{"formula": "Al2AsN", "sg": "P4/mmm", "xc": "PET-OMAD-S (machine-learned potential)", "ΔH_mix relative to AlN (Fm-3m) and AlAs (Fm-3m) [meV per atom]": 825.1}